Relaxed structures from a DFT study of an O vacancy near the interface of amorphous Al2O3 on ZnO(11-20)

They can include metastable forms and reference structures, such as a clean host or a free molecule. Learned potentials proposed many of the starting structures, and made any amorphous part.

A periodic cell (Al50O138Zn64, charge +2), relaxed in r2SCAN:
252
Lattice="11.2082 0 0 0 10.4233 0 0 0 24.4161" pbc="T T T"
Zn 7.52 2.703 0.268
O 3.92 7.17 0.549
O 9.601 1.74 0.604
O 7.544 10.063 0.616
Zn 9.53 10.206 0.6
O 7.528 4.621 0.695
Zn 3.794 5.172 0.667
Zn 1.84 2.626 0.808
O 1.839 4.635 0.796
Zn 1.982 7.942 0.791
O 1.986 9.849 0.754
O 3.76 2.087 0.893
Zn 9.278 5.263 0.944
O 9.444 7.294 0.854
Zn 7.614 7.955 0.856
Zn 3.733 0.088 1
O 6.705 2.09 2.188
Zn 10.324 2.529 2.243
Zn 6.718 0.14 2.32
O 4.72 4.658 2.315
Zn 6.625 5.209 2.252
Zn 4.815 7.805 2.281
O 10.383 9.771 2.333
Zn 1.024 10.409 2.325
O 1.009 1.967 2.4
Zn 4.874 2.697 2.418
O 10.393 4.526 2.362
O 1.118 7.189 2.437
O 6.666 7.201 2.376
Zn 10.472 7.819 2.433
O 4.875 9.79 2.368
Zn 1.014 5.236 2.505
Zn 7.61 2.625 3.833
O 9.46 1.957 3.916
O 7.582 4.593 3.914
O 3.9 7.203 3.93
O 7.619 9.782 3.895
Zn 9.481 10.406 3.946
O 3.892 1.962 3.956
Zn 2.02 2.568 3.966
O 2.023 4.545 4.016
Zn 3.865 5.231 3.973
Zn 9.45 5.168 3.982
O 9.484 7.145 4.002
Zn 2.042 7.84 4.024
Zn 7.622 7.802 3.969
O 2.025 9.806 3.958
Zn 3.898 10.406 3.972
O 6.705 1.946 5.483
Zn 4.847 2.583 5.546
Zn 10.432 2.558 5.499
Zn 6.692 5.186 5.533
Zn 6.715 10.392 5.521
O 1.086 1.938 5.588
O 10.438 4.534 5.57
O 4.827 4.559 5.564
Zn 1.087 5.174 5.616
O 1.102 7.15 5.626
O 6.704 7.158 5.601
Zn 4.846 7.788 5.55
Zn 10.441 7.775 5.585
O 10.435 9.749 5.559
O 4.852 9.758 5.56
Zn 1.086 10.388 5.568
O 9.522 1.905 7.14
Zn 7.665 2.543 7.069
O 7.655 4.519 7.136
O 7.664 9.73 7.128
Zn 3.907 10.376 7.146
O 3.912 1.929 7.16
Zn 2.053 2.558 7.16
O 2.054 4.531 7.216
Zn 9.518 5.143 7.181
Zn 3.911 5.17 7.176
O 3.924 7.143 7.192
O 9.522 7.117 7.217
Zn 2.059 7.772 7.211
Zn 7.661 7.762 7.189
O 2.045 9.744 7.179
Zn 9.525 10.351 7.187
O 6.74 1.892 8.708
Zn 10.492 2.515 8.702
Zn 4.894 2.554 8.717
Zn 6.728 5.146 8.723
O 4.873 9.727 8.742
Zn 6.742 10.336 8.736
O 1.149 1.915 8.816
O 4.864 4.527 8.801
O 10.489 4.489 8.792
Zn 1.137 5.144 8.822
Zn 10.493 7.733 8.781
Zn 4.887 7.759 8.776
O 10.473 9.702 8.816
Zn 1.116 10.358 8.783
O 1.153 7.119 8.868
O 6.749 7.113 8.853
Zn 7.732 2.507 10.235
O 9.569 1.812 10.327
Zn 2.147 2.557 10.346
O 7.697 4.482 10.312
O 7.71 9.669 10.316
Zn 3.926 10.371 10.312
O 4.003 1.936 10.369
Zn 3.95 5.137 10.403
Zn 9.57 5.066 10.4
O 9.576 7.05 10.434
O 4.012 7.109 10.443
Zn 7.718 7.718 10.421
Zn 2.157 7.768 10.404
O 2.07 9.732 10.384
O 2.073 4.534 10.46
Zn 9.58 10.244 10.478
Zn 10.596 2.363 11.834
O 6.87 1.834 11.945
O 4.952 9.71 11.869
Zn 4.97 2.484 11.981
O 10.53 4.331 12.03
Zn 6.863 5.099 11.961
Zn 10.551 7.686 11.963
Zn 6.834 10.217 12.001
O 1.256 1.837 12.055
O 4.977 4.509 12.074
Zn 1.183 5.13 12.131
Zn 4.947 7.72 12.059
Zn 1.234 10.235 12.112
O 1.266 7.165 12.168
O 10.56 9.642 12.157
O 6.835 7.066 12.282
O 8.137 9.334 13.129
O 8.018 4.157 13.202
O 2.685 9.425 13.216
O 3.76 1.602 13.295
Al 7.872 2.413 13.293
O 2.546 4.174 13.306
O 9.453 1.586 13.379
Al 2.223 2.427 13.438
O 9.414 6.598 13.408
O 3.789 6.771 13.429
Al 4.199 10.312 13.435
Al 4.075 5.019 13.549
Al 2.307 7.758 13.544
Al 9.705 4.809 13.586
Al 7.944 7.654 13.59
Al 9.628 10.055 13.854
O 0.279 5.492 14.203
O 5.582 10.006 14.389
O 11.183 0.298 14.554
O 6.899 2.028 14.697
O 1.057 2.754 14.732
Al 10.626 1.977 14.854
O 4.995 4.206 14.863
Al 10.934 7.032 14.868
O 9.973 8.532 14.851
O 9.748 3.676 14.993
O 1.253 7.99 14.963
Al 1.252 4.477 15.262
O 7.577 7.536 15.337
Al 6.765 0.311 15.386
O 8.529 0.039 15.535
Al 6.481 3.463 15.592
O 2.767 5.351 15.727
Al 0.851 9.671 15.689
O 2.316 0.064 15.961
O 7.045 5.037 16.136
Al 3.916 4.157 16.302
Al 9.053 7.987 16.295
Al 6.43 6.691 16.383
O 4.953 7.679 16.372
O 10.273 6.678 16.503
O 10.187 1.856 16.59
O 3.705 2.536 16.588
Al 10.02 3.606 16.768
O 0.384 4.433 16.809
O 6.192 0.117 17.048
Al 9.408 0.285 17.103
Al 2.95 1.117 17.138
Al 3.491 6.689 17.065
O 6.81 2.849 17.241
O 10.979 9.704 17.203
O 4.583 5.261 17.526
O 1.762 6.8 17.699
O 8.639 8.849 17.737
Al 4.984 9.091 17.739
Al 7.299 4.653 17.908
Al 0.169 5.96 17.918
O 7.131 6.604 18.035
O 9.056 4.329 18.072
O 3.886 10.403 18.149
Al 6.866 1.335 18.196
O 8.558 0.9 18.548
O 3.904 7.773 18.509
O 2.025 1.503 18.674
Al 7.559 8.101 18.923
Al 11.05 9.041 18.87
O 2.762 4.154 19.029
O 10.643 7.307 19.072
Al 1.267 3.072 19.23
Al 4.476 4.535 19.181
Al 2.329 7.599 19.183
O 6.127 9.127 19.186
O 6.235 4.203 19.294
O 0.271 4.748 19.283
O 10.801 2.401 19.384
O 1.575 9.17 19.365
Al 2.735 0.09 19.494
Al 9.885 3.962 19.708
O 6.203 1.516 19.92
Al 9.611 1.294 20.103
O 10.296 9.977 20.161
O 8.583 2.797 20.332
O 2.124 6.597 20.529
O 8.147 7.735 20.521
Al 5.706 10.281 20.504
Al 6.926 3.156 20.586
Al 9.792 6.959 20.637
Al 2.372 4.798 20.834
O 3.92 10.277 20.818
O 4.203 4.732 20.915
O 9.443 5.239 20.892
O 1.659 3.108 20.994
O 11.02 7.67 21.747
O 6.872 4.405 21.86
O 6.653 9.672 21.866
Al 10.833 9.925 21.939
O 1.366 0.157 21.967
O 10.11 1.177 21.971
Al 5.304 5.101 22.226
O 5.445 6.86 22.179
Al 1.58 7.123 22.187
Al 7.097 7.799 22.152
Al 1.592 1.956 22.27
Al 8.65 4.949 22.524
O 1.866 5.316 22.484
Al 3.107 10.114 22.472
O 2.911 8.276 22.588
O 3.246 1.581 22.793
O 8.474 6.799 22.798
O 8.774 3.304 23.111
Al 10.084 2.252 23.393
O 10.126 9.238 23.433
Al 4.572 7.929 23.452
O 6.102 1.582 23.632
O 0.634 2.695 23.574
O 4.62 4.171 23.581
O 10.288 5.332 23.6
Al 10.179 7.387 23.568
O 4.511 9.81 23.643
Al 6.351 10.174 23.637
Al 4.531 2.395 23.723
O 6.385 8.255 23.833
Al 0.822 5.16 23.851
O 0.821 7.042 23.942

A periodic cell (Al50O138Zn64, charge +2), relaxed in r2SCAN:
252
Lattice="11.2082 0 0 0 10.4233 0 0 0 24.4161" pbc="T T T"
Zn 7.528 2.703 0.271
O 9.603 1.743 0.608
O 3.929 7.168 0.551
O 7.549 10.063 0.62
Zn 9.534 10.209 0.604
O 7.533 4.623 0.692
Zn 3.802 5.17 0.667
Zn 1.848 2.625 0.815
O 1.846 4.633 0.804
Zn 1.992 7.943 0.799
O 1.991 9.85 0.755
O 3.767 2.088 0.892
Zn 9.284 5.263 0.949
O 9.45 7.294 0.857
Zn 7.62 7.957 0.861
Zn 3.739 0.088 0.999
O 6.708 2.094 2.189
Zn 10.326 2.533 2.247
Zn 6.72 0.144 2.322
O 4.725 4.661 2.317
Zn 6.63 5.211 2.252
Zn 4.819 7.807 2.284
O 10.386 9.775 2.336
Zn 1.028 10.412 2.326
O 1.011 1.969 2.404
Zn 4.877 2.7 2.42
O 10.396 4.53 2.369
O 1.121 7.192 2.44
O 6.67 7.203 2.377
Zn 10.476 7.823 2.436
O 4.878 9.793 2.37
Zn 1.017 5.24 2.51
Zn 7.609 2.631 3.837
O 9.46 1.963 3.919
O 7.582 4.599 3.917
O 3.9 7.208 3.93
O 7.619 9.788 3.897
Zn 9.48 10.413 3.946
O 3.891 1.968 3.957
Zn 2.019 2.574 3.97
O 2.023 4.551 4.022
Zn 3.866 5.236 3.973
Zn 9.45 5.174 3.988
O 9.484 7.151 4.001
Zn 2.042 7.846 4.029
Zn 7.622 7.808 3.972
O 2.025 9.812 3.959
Zn 3.897 10.412 3.971
O 6.701 1.955 5.486
Zn 4.843 2.592 5.548
Zn 10.427 2.568 5.504
Zn 6.69 5.194 5.537
Zn 6.711 10.401 5.521
O 1.081 1.947 5.589
O 10.434 4.543 5.579
O 4.824 4.568 5.568
Zn 1.082 5.184 5.619
O 1.098 7.159 5.626
O 6.699 7.166 5.599
Zn 4.843 7.797 5.551
Zn 10.437 7.784 5.585
O 4.849 9.767 5.561
O 10.432 9.758 5.559
Zn 1.082 10.397 5.567
O 9.513 1.918 7.143
Zn 7.656 2.555 7.075
O 7.647 4.529 7.143
O 7.657 9.741 7.128
Zn 3.902 10.388 7.145
O 3.905 1.94 7.16
Zn 2.045 2.571 7.161
O 2.046 4.543 7.221
Zn 3.904 5.182 7.177
Zn 9.51 5.154 7.19
O 9.513 7.128 7.211
O 3.915 7.154 7.188
Zn 2.052 7.784 7.213
Zn 7.652 7.772 7.19
O 2.04 9.756 7.178
Zn 9.516 10.365 7.183
O 6.731 1.907 8.716
Zn 10.476 2.528 8.71
Zn 4.885 2.568 8.718
Zn 6.721 5.156 8.732
O 4.864 9.742 8.745
Zn 6.733 10.35 8.736
O 1.135 1.933 8.815
O 4.854 4.541 8.805
O 10.473 4.501 8.807
Zn 1.12 5.158 8.821
O 6.73 7.124 8.846
Zn 4.87 7.773 8.777
Zn 10.482 7.754 8.775
O 10.466 9.723 8.809
Zn 1.107 10.377 8.775
O 1.14 7.132 8.864
Zn 7.72 2.525 10.245
O 9.554 1.82 10.336
Zn 2.129 2.579 10.344
O 7.686 4.499 10.328
O 7.701 9.674 10.311
Zn 3.91 10.392 10.308
O 3.984 1.956 10.368
Zn 9.558 5.098 10.417
Zn 3.934 5.158 10.401
O 3.971 7.13 10.433
O 9.572 7.078 10.409
Zn 7.706 7.718 10.414
Zn 2.116 7.785 10.412
O 2.057 9.749 10.378
O 2.056 4.555 10.466
Zn 9.57 10.247 10.473
Zn 10.578 2.386 11.837
O 6.85 1.831 11.949
O 4.93 9.747 11.874
Zn 4.961 2.505 11.972
Zn 6.85 5.118 11.981
Zn 10.487 7.658 12.023
Zn 4.899 7.753 12.041
Zn 6.821 10.218 11.986
O 1.24 1.849 12.054
O 10.528 4.345 12.054
O 4.949 4.524 12.073
Zn 1.162 5.173 12.123
Zn 1.212 10.245 12.095
O 6.753 7.095 12.248
O 1.246 7.204 12.203
O 10.546 9.64 12.151
O 8.113 9.341 13.137
O 7.977 4.13 13.215
O 9.243 6.549 13.215
O 2.669 9.467 13.22
O 3.753 1.642 13.304
Al 7.854 2.393 13.3
O 2.502 4.208 13.325
O 9.441 1.574 13.389
Al 2.205 2.448 13.429
O 3.774 6.79 13.439
Al 4.188 10.349 13.444
Al 4.053 5.034 13.549
Al 7.887 7.646 13.55
Al 9.649 4.849 13.578
Al 2.316 7.799 13.555
Al 9.645 10.021 13.829
O 0.241 5.587 14.236
O 5.556 10.002 14.408
O 11.174 0.291 14.567
O 6.913 1.989 14.724
O 1.04 2.767 14.729
Al 10.608 1.985 14.836
O 10.003 8.436 14.752
O 4.978 4.201 14.852
O 9.755 3.703 14.977
Al 11.101 7.093 15.052
O 1.37 8.07 15.063
Al 1.226 4.496 15.233
O 7.569 7.527 15.317
Al 6.779 0.266 15.387
Al 6.453 3.428 15.61
O 8.55 10.351 15.55
O 2.749 5.349 15.73
Al 0.931 9.776 15.717
O 2.363 0.233 15.924
O 7.017 5.018 16.138
Al 9.044 8.036 16.237
Al 3.919 4.182 16.305
Al 6.433 6.682 16.383
O 4.96 7.684 16.383
O 10.149 1.862 16.566
O 10.289 6.741 16.573
O 3.893 2.566 16.708
Al 10.012 3.619 16.753
O 0.371 4.456 16.797
O 6.217 0.101 17.055
Al 9.426 0.277 17.11
Al 3.492 6.706 17.078
Al 3.037 1.173 17.17
O 6.872 2.836 17.248
O 11.019 9.723 17.197
O 4.576 5.286 17.53
O 1.764 6.796 17.713
O 8.685 8.836 17.742
Al 5.004 9.081 17.748
Al 7.311 4.643 17.904
Al 0.169 5.958 17.955
O 7.143 6.6 18.029
O 9.072 4.343 18.073
O 3.899 10.388 18.149
Al 6.889 1.326 18.199
O 3.903 7.783 18.519
O 8.578 0.882 18.556
O 2.063 1.517 18.681
Al 7.585 8.091 18.917
Al 11.047 9.032 18.868
O 2.76 4.159 19.034
O 10.665 7.301 19.109
Al 1.277 3.07 19.244
Al 4.478 4.526 19.172
Al 2.33 7.6 19.196
O 6.149 9.115 19.189
O 6.237 4.194 19.284
O 0.28 4.735 19.293
O 10.814 2.389 19.382
O 1.577 9.174 19.36
Al 2.745 0.083 19.493
Al 9.892 3.953 19.709
O 6.216 1.506 19.918
Al 9.623 1.286 20.108
O 10.307 9.97 20.166
O 8.591 2.79 20.324
O 2.13 6.595 20.54
O 8.156 7.73 20.522
Al 5.72 10.271 20.503
Al 6.933 3.152 20.58
Al 9.797 6.954 20.662
Al 2.383 4.796 20.843
O 3.932 10.268 20.816
O 4.213 4.727 20.911
O 9.456 5.23 20.898
O 1.669 3.107 21.005
O 11.03 7.671 21.765
O 6.881 4.402 21.854
O 6.665 9.669 21.868
Al 10.844 9.919 21.944
O 1.377 0.152 21.969
O 10.121 1.174 21.973
Al 5.314 5.097 22.222
O 5.455 6.856 22.179
Al 1.589 7.12 22.199
Al 7.107 7.796 22.151
Al 1.603 1.95 22.278
Al 8.66 4.943 22.527
O 1.878 5.313 22.494
Al 3.119 10.11 22.472
O 2.921 8.274 22.592
O 3.258 1.576 22.791
O 8.49 6.798 22.792
O 8.781 3.298 23.11
Al 10.092 2.248 23.396
O 10.133 9.24 23.441
Al 4.583 7.926 23.455
O 6.111 1.58 23.633
O 0.642 2.686 23.581
O 4.629 4.17 23.579
O 10.297 5.328 23.607
Al 10.19 7.388 23.576
O 4.522 9.807 23.645
Al 6.36 10.172 23.638
Al 4.54 2.393 23.723
O 6.397 8.251 23.833
Al 0.83 5.159 23.86
O 0.831 7.039 23.953

A periodic cell (Al50O138Zn64), relaxed in r2SCAN:
252
Lattice="11.2082 0 0 0 10.4233 0 0 0 24.4161" pbc="T T T"
Zn 7.533 2.723 0.278
O 3.924 7.185 0.536
O 9.6 1.758 0.6
O 7.528 4.666 0.635
O 7.547 10.092 0.597
Zn 9.533 10.224 0.606
Zn 3.796 5.19 0.677
O 1.986 9.875 0.702
Zn 1.851 2.65 0.814
O 1.842 4.654 0.791
O 9.449 7.321 0.849
Zn 1.992 7.963 0.802
O 3.769 2.102 0.883
Zn 7.618 7.991 0.865
Zn 3.729 0.105 1.013
Zn 9.274 5.295 0.966
O 6.722 2.115 2.15
Zn 10.337 2.538 2.25
Zn 6.637 5.218 2.234
Zn 6.726 0.163 2.32
O 10.399 4.536 2.344
O 4.733 4.667 2.3
Zn 4.825 7.815 2.291
O 4.887 9.802 2.349
O 10.396 9.783 2.314
Zn 1.039 10.416 2.313
O 1.02 1.973 2.387
Zn 4.886 2.709 2.424
O 1.128 7.201 2.42
O 6.674 7.21 2.357
Zn 10.481 7.834 2.445
Zn 1.017 5.249 2.52
Zn 7.618 2.626 3.832
O 3.904 1.956 3.936
O 9.467 1.954 3.9
O 7.588 4.594 3.881
O 3.906 7.2 3.913
O 2.036 9.803 3.925
O 7.629 9.781 3.865
Zn 9.491 10.404 3.948
Zn 2.031 2.563 3.973
O 2.033 4.54 4.002
Zn 3.876 5.228 3.978
Zn 9.457 5.164 3.992
O 9.491 7.141 3.985
Zn 2.05 7.837 4.033
Zn 7.628 7.8 3.97
Zn 3.91 10.401 3.978
O 6.712 1.93 5.456
Zn 10.439 2.54 5.504
O 4.836 4.541 5.549
Zn 6.703 5.167 5.53
O 4.865 9.74 5.545
O 10.448 9.73 5.535
Zn 6.728 10.376 5.516
O 1.095 1.919 5.572
Zn 4.854 2.565 5.551
O 10.447 4.515 5.556
Zn 1.098 5.154 5.627
O 1.108 7.13 5.608
O 6.71 7.14 5.578
Zn 4.851 7.768 5.557
Zn 10.447 7.756 5.59
Zn 1.1 10.369 5.563
O 3.917 1.898 7.147
O 9.526 1.875 7.127
Zn 7.668 2.516 7.064
O 7.662 4.491 7.123
O 7.677 9.702 7.108
Zn 3.92 10.346 7.148
Zn 2.056 2.528 7.163
O 2.061 4.502 7.216
Zn 3.921 5.141 7.178
Zn 9.528 5.113 7.184
O 3.928 7.114 7.181
O 9.527 7.088 7.206
Zn 2.061 7.74 7.212
Zn 7.664 7.731 7.184
O 2.056 9.714 7.162
Zn 9.54 10.321 7.18
O 6.74 1.858 8.695
Zn 4.893 2.522 8.715
Zn 10.494 2.483 8.697
Zn 6.734 5.111 8.721
O 4.884 9.693 8.743
Zn 6.753 10.304 8.721
O 1.152 1.882 8.814
O 4.867 4.495 8.804
O 10.495 4.457 8.793
Zn 1.147 5.11 8.832
O 6.751 7.08 8.84
Zn 4.888 7.723 8.775
Zn 10.496 7.697 8.778
O 10.485 9.668 8.806
Zn 1.131 10.326 8.774
O 1.158 7.087 8.867
Zn 7.731 2.484 10.217
O 9.568 1.788 10.331
Zn 2.147 2.533 10.34
O 7.694 4.456 10.332
O 7.721 9.637 10.311
Zn 3.936 10.341 10.307
O 4.002 1.905 10.373
Zn 9.569 5.041 10.392
Zn 3.948 5.118 10.396
O 9.576 7.024 10.447
Zn 2.161 7.74 10.396
Zn 7.717 7.683 10.405
O 2.076 9.706 10.392
O 2.07 4.508 10.497
O 4.019 7.09 10.457
Zn 9.591 10.225 10.454
Zn 10.601 2.357 11.82
O 6.867 1.817 11.946
Zn 10.572 7.689 11.933
O 4.957 9.707 11.896
Zn 4.965 2.47 11.968
Zn 6.851 5.091 11.959
Zn 6.845 10.204 11.964
O 1.259 1.835 12.079
O 10.499 4.316 12.062
O 4.961 4.491 12.094
Zn 1.16 5.123 12.136
Zn 4.955 7.708 12.059
Zn 1.24 10.232 12.095
O 1.27 7.156 12.19
O 10.558 9.639 12.175
O 6.833 7.051 12.327
O 2.676 9.433 13.248
O 8.119 9.352 13.169
O 3.761 1.606 13.324
Al 7.863 2.397 13.284
O 7.972 4.152 13.267
O 9.447 1.584 13.398
O 2.527 4.184 13.399
Al 4.197 10.311 13.446
Al 2.219 2.422 13.46
O 9.412 6.6 13.473
O 3.792 6.771 13.461
Al 9.68 4.802 13.608
Al 4.078 5.021 13.558
Al 7.937 7.662 13.607
Al 2.309 7.758 13.553
Al 9.642 10.063 13.832
O 0.268 5.477 14.217
O 5.538 9.998 14.455
O 11.177 0.309 14.571
O 6.904 2.014 14.705
O 1.048 2.743 14.757
Al 10.908 7.023 14.848
Al 10.618 1.982 14.862
O 5.013 4.21 14.878
O 10 8.562 14.866
O 9.727 3.674 15.017
O 1.245 7.969 14.971
Al 1.289 4.478 15.241
Al 6.758 0.305 15.397
O 7.588 7.579 15.367
Al 6.536 3.496 15.548
O 8.521 0.031 15.58
Al 0.822 9.646 15.681
O 2.788 5.366 15.766
O 2.281 0.029 16.012
O 7.065 5.067 16.137
Al 3.941 4.156 16.309
Al 9.071 8.043 16.305
Al 6.447 6.715 16.393
O 4.96 7.684 16.392
O 10.266 6.701 16.51
O 10.196 1.869 16.612
O 3.642 2.549 16.599
Al 10.035 3.622 16.774
O 0.396 4.449 16.799
O 6.186 0.134 17.069
Al 9.41 0.312 17.118
Al 2.92 1.115 17.149
Al 3.488 6.685 17.065
O 6.806 2.877 17.225
O 10.957 9.702 17.214
O 4.593 5.261 17.544
O 1.756 6.809 17.705
Al 4.974 9.105 17.741
O 8.637 8.849 17.776
Al 7.292 4.66 17.906
Al 0.163 5.972 17.903
O 9.054 4.336 18.077
O 7.115 6.601 18.06
Al 6.862 1.364 18.191
O 3.878 10.418 18.166
O 3.892 7.784 18.51
O 8.551 0.921 18.559
O 2.012 1.511 18.697
Al 7.544 8.1 18.934
Al 11.033 9.042 18.875
O 2.763 4.166 19.047
O 10.639 7.309 19.084
Al 1.264 3.089 19.236
Al 4.479 4.543 19.191
Al 2.318 7.609 19.181
O 6.112 9.126 19.195
O 6.236 4.201 19.303
O 0.264 4.758 19.274
O 10.799 2.414 19.398
O 1.562 9.177 19.372
Al 2.724 0.095 19.509
Al 9.88 3.976 19.712
O 6.199 1.529 19.92
Al 9.606 1.308 20.111
O 10.289 9.989 20.164
O 8.58 2.808 20.337
O 2.124 6.608 20.532
O 8.142 7.745 20.528
Al 5.7 10.293 20.501
Al 6.926 3.166 20.601
Al 9.786 6.967 20.649
Al 2.375 4.813 20.843
O 3.917 10.288 20.826
O 4.207 4.752 20.923
O 9.444 5.248 20.904
O 1.653 3.129 21.003
O 11.023 7.69 21.744
O 6.874 4.424 21.866
O 6.658 9.69 21.857
Al 10.834 9.937 21.937
O 1.367 0.172 21.956
O 10.11 1.188 21.97
Al 5.309 5.12 22.234
O 5.451 6.877 22.175
Al 1.581 7.141 22.189
Al 7.102 7.818 22.155
Al 1.594 1.97 22.273
Al 8.654 4.965 22.549
O 1.862 5.334 22.487
Al 3.104 10.129 22.485
O 2.916 8.291 22.579
O 3.248 1.598 22.784
O 8.485 6.821 22.792
O 8.781 3.31 23.097
Al 10.088 2.262 23.395
O 10.124 9.257 23.427
Al 4.578 7.949 23.452
O 6.105 1.603 23.598
O 0.635 2.697 23.573
O 4.616 4.186 23.576
O 10.29 5.351 23.603
Al 10.181 7.409 23.573
O 4.517 9.827 23.637
Al 6.353 10.197 23.629
Al 4.535 2.411 23.718
O 6.393 8.274 23.826
Al 0.821 5.191 23.862
O 0.824 7.069 23.938
